## trigonal W3TiS7Se (space group P3m1)
MACE-MPA-0 (machine-learned potential) results
remark: doubtful: it includes the strain energy of another functional's geometry
formation energy: -0.83 eV per atom

## Mo3CrN4 (space group P2/m)
DFT (PBE) results
remark: doubtful
formation energy: -0.46 eV per atom

## rhombohedral ScBi2GaO6 (space group R-3)
MACE-MPA-0 (machine-learned potential) results
formation energy: -2.06 eV per atom

## hexagonal ZrSiC2 (space group P63mc)
DFT (PBE) results
formation energy: -0.01 eV per atom

## BaSrZr2O6 (space group Amm2)
DFT-LDA results
remark: doubtful: it includes the strain energy of another functional's geometry
formation energy: -3.66 eV per atom

## hexagonal IrNiGe (space group P63/mmc)
DFT-LDA results
formation energy: -0.11 eV per atom

## tetragonal Sr2Ca2V3O10 (space group I4/mmm)
PBE+U results
formation energy: -2.93 eV per atom

## rhombohedral BiRuO3 (space group R3m)
TPSS results
remark: doubtful: it includes the strain energy of another functional's geometry
formation energy: -0.88 eV per atom

## orthorhombic Ti2WGe6 (space group C222)
MACE-MPA-0 (machine-learned potential) results
formation energy: -0.27 eV per atom

## rhombohedral TaNb3CN3 (space group R3m)
DFT (PBE) results
formation energy: -0.91 eV per atom

## trigonal PtAuSn2 (space group P-3m1)
DFT (PBEsol) results
formation energy: -0.31 eV per atom

## FeTi2O3Se (space group Cm)
DFT (PBEsol) results
formation energy: -2.00 eV per atom